DFT results

## Ti2Ni2CuAl5 in P4/mbm
r²SCAN results
absorptive part of the interband relative permittivity at 0.5 eV: 73
absorptive part of the interband relative permittivity at 0.75 eV: 48
absorptive part of the interband relative permittivity at 1 eV: 41
absorptive part of the interband relative permittivity at 1.25 eV: 38
absorptive part of the interband relative permittivity at 1.5 eV: 39
absorptive part of the interband relative permittivity at 2 eV: 22

## HfIr4Zn2Ga in P4/mmm
r²SCAN results
absorptive part of the interband relative permittivity at 0.5 eV: 23
absorptive part of the interband relative permittivity at 0.75 eV: 19
absorptive part of the interband relative permittivity at 1 eV: 16
absorptive part of the interband relative permittivity at 1.25 eV: 16
absorptive part of the interband relative permittivity at 1.5 eV: 18
absorptive part of the interband relative permittivity at 2 eV: 15

## NbBe12 in I4/mmm
r²SCAN results
absorptive part of the interband relative permittivity at 3 eV: 14
absorptive part of the interband relative permittivity at 5 eV: 12

## Pt2AuZn8 in Immm
r²SCAN results
absorptive part of the interband relative permittivity at 3 eV: 11
absorptive part of the interband relative permittivity at 5 eV: 5.2